DFT results

Crystal	Symmetry	Method	Bulk elastic modulus [GPa]
Fe8Rh3Pd	P4/mmm, #123	r²SCAN	193
Ba4Mo3TcO12	Im-3m	r²SCAN	184
Ti2VGa	P4/mmm	r²SCAN	117
MnAl9Si2	P-3m1, #164	r²SCAN	96
Co4Fe8V3O18(PO4)3	C2, #5	r²SCAN+U	136
Zr4BN3	Pm-3m, #221	r²SCAN	234
Hf2Fe3Co	R-3m	r²SCAN	162
FeIr5	Cmmm	r²SCAN	326
TaRhCu	Cmcm, #63	r²SCAN	222
Hf6MnCo9Si2	P-3m1, #164	r²SCAN	180
Co7Ni2Al	P2/m, #10	r²SCAN	195
Mg5Zn2NiTe8	Imm2, #44	r²SCAN	41
GaGe2Sb	R3m, #160	r²SCAN	59
Cs3MnCl5	I4/mcm, #140	r²SCAN+U+rVV10	16
Mn2NiCu5	P4/mmm, #123	r²SCAN	144
Fe3Ga5O12	P-6m2, #187	r²SCAN	204